A substitutional Ta impurity at the Ti site in ScTiSi [P4/nmm, #129] (1 in 8) was studied in AM05 (remark: doubtful: it includes the strain energy of another functional's geometry), where its ΔE_sub equals 0.20 eV.